First-principles data

Na2CdBr4 [Cmmm] (-0.75% uniaxial strain along [001]) was studied in LDA, where its calculated lowest direct band-gap energy E_dir equals 3.022 eV.

Within LDA, CsRbNaYCl₆ [F-43m, No. 216] ((001) biaxial strain, ε∥ = -2.4%, ε⊥ = 0) is found to have a calculated lowest direct band-gap energy E_dir of 4.873 eV.

ordered Si₀.₅Sn₀.₅ [I-4, No. 82] ((001) in-plane biaxial strain of +0.8%) was studied in M05-2X, where its calculated lowest direct band-gap energy E_dir equals 3.233 eV.

C₄H₅N₃O₂ [P1, No. 1] (under an applied pressure of 3 GPa) was studied in HSE12, where its calculated lowest direct band-gap energy E_dir equals 3.413 eV.